Calculated properties

rev-vdW-DF2 run on Pt2TiS2Se4 [P-3m1] finished: formation energy from the elements = -0.7 eV atom⁻¹
r²SCAN+D3(BJ) run on CuCaAsF [P4/nmm], uniaxial strain ε = +0.5% along [100] finished: calculated Eg = 0.0 eV
PBEsol run on TlF [Fm-3m] finished: CBM effective mass = 0.26 m_0
r2SCAN run on orthorhombic CuSrO2, uniaxial strain ε = -3.6% along [001] finished: electronic density of states near the Fermi level (within about 0.2 eV) = 0.172 states/eV per atom, strain energy per atom = 12.61 meV/atom, uniaxial normal stress (compression negative) = -7.824 GPa